DFT results

| Formula | System | Method | Remark | Intrinsic coercive field from the path's steepest slope (forward) [MV/cm] | Intrinsic coercive field from the path's steepest slope (backward) [MV/cm] |
|---|---|---|---|---|---|
| polar orthorhombic HfO₂ (space group 29) with cation-site Y at 6.25% and compensating O vacancies on 1.56% of the O sublattice | (111)-oriented film at 0% epitaxial strain, biaxial, one Hf₃₀Y₂O₆₃ special quasirandom structure, uniform switching through the t-phase | LDA | the same calculation in r2SCAN+rVV10 missed its lab check; real films switch at far lower fields | 13.7 | 12.5 |